DFT results

Calculations on C10H16O4 (space group P-1) with r2SCAN+rVV10 yield an elastic constant (C44) of 8.9 GPa, an elastic constant (C55) of 7.6 GPa, an elastic constant (C66) of 7.1 GPa, an elastic constant (C14) of 3.7 GPa, an elastic constant (C15) of 0.7 GPa and an elastic constant (C16) of -0.6 GPa.